Computed values

DFT (PBEsol) gives the Ru monomer on W(110) with a quarter of the first-layer atoms replaced by Al (remark: not checked against measurements; the added element's arrangement is assumed) a hopping diffusion barrier in the easiest direction of 1.234 eV.
r2SCAN+rVV10 gives an isolated Co adatom on a pseudomorphic Ag monolayer on Ru(0001) (remark: not checked against measurements; the added element's arrangement is assumed) a hopping diffusion barrier in the easiest direction of 0.046 eV.
rev-vdW-DF2 predicts that a single Nb adatom on bare θ-TaN(0001), ending in Ta (remark: the same calculation in r2SCAN+rVV10 missed its lab check on barriers) has a hopping diffusion barrier in the easiest direction of 0.142 eV.
DFT (PBEsol) gives a single adsorbed Rh atom on Rh(111) surface-alloyed with Pd to 25% of the top layer (remark: not checked against measurements; functionals disagree on its spin; the added element's arrangement is assumed) a hopping diffusion barrier in the easiest direction of 0.527 eV.
r2SCAN+rVV10 predicts that an isolated Ru atom on Cu(100) precovered with 1/4 monolayer of C (remark: not checked against measurements; the adatom is metastable, as it's lower once it enters or rearranges the surface; the added element's arrangement is assumed) has a hopping diffusion barrier in the easiest direction of 0.424 eV.
RPBE predicts that Nb_1 on Mo(110) (remark: the same calculation in r2SCAN+rVV10 missed its lab check on barriers) has a hopping diffusion barrier in the easiest direction of 0.433 eV.
RPBE predicts that a single Cu adatom on Ta(110) with Ru in a quarter of its top layer (remark: not checked against measurements; the added element's arrangement is assumed) has a hopping diffusion barrier in the easiest direction of 0.378 eV.
DFT (PBEsol) gives a single Nb adatom on Nb(110) (remark: the same calculation in r2SCAN+rVV10 missed its lab check on barriers; functionals disagree on its spin) a hopping diffusion barrier in the easiest direction of 0.296 eV.
rev-vdW-DF2 predicts that a single Rh adatom on Si(111), with one H on each top Si atom (remark: the same calculation in r2SCAN+rVV10 missed its lab check on barriers; it lies within the top layers, so is no ordinary adatom) has a hopping diffusion barrier in the easiest direction of 1.192 eV.
r2SCAN+rVV10 predicts that a Ru monomer on bare ZrN(100) (remark: this method missed its lab check on barriers; the program warned about an electronic state) has a hopping diffusion barrier in the easiest direction of 1.114 eV.
DFT (PBEsol) gives a single Nb adatom on graphene (remark: the same calculation in r2SCAN+rVV10 missed its lab check on barriers; assumes that the spin changes freely along the path; functionals disagree on its spin) a hopping diffusion barrier in the easiest direction of 0.587 eV.
RPBE predicts that a single Co adatom on Co(0001) with In in a quarter of its top layer (remark: not checked against measurements; the adatom is metastable, as it's lower once it enters or rearranges the surface; the added element's arrangement is assumed) has a hopping diffusion barrier in the easiest direction of 0.823 eV and a barrier for exchange with a surface atom of 1.348 eV.
rev-vdW-DF2 gives a single Zr adatom on bare TiN(100) (remark: the same calculation in r2SCAN+rVV10 missed its lab check on barriers; the program warned about an electronic state) a hopping diffusion barrier in the easiest direction of 0.179 eV.
DFT (PBEsol) gives Mo_1 on Ti(0001) (remark: the same calculation in r2SCAN+rVV10 missed its lab check on barriers; the search for paths was incomplete; a saddle lies slightly off the traced path; a lower route may have been missed; the program warned about an electronic state; functionals disagree on its spin) a hopping diffusion barrier in the easiest direction of 0.229 eV.
DFT (PBEsol) predicts that a single Al adatom on monolayer MoS2 (remark: the same calculation in r2SCAN+rVV10 missed its lab check on barriers; the program warned about an electronic state) has a hopping diffusion barrier in the easiest direction of 0.243 eV.
r2SCAN+rVV10 gives C_1 on Ni(111) (remark: this method missed its lab check on barriers) a hopping diffusion barrier in the easiest direction of 0.358 eV.
rev-vdW-DF2 gives a single Rh adatom on bare wurtzite ZnO(10-10) (remark: the same calculation in r2SCAN+rVV10 missed its lab check on barriers) a hopping diffusion barrier in the easiest direction of 0.287 eV and a hopping diffusion barrier in the second easiest direction of 1.012 eV.
RPBE gives one Cu atom adsorbed on the Ir(111) slab with an applied equibiaxial tensile strain of 3% (remark: not checked against measurements) a hopping diffusion barrier in the easiest direction of 0.135 eV.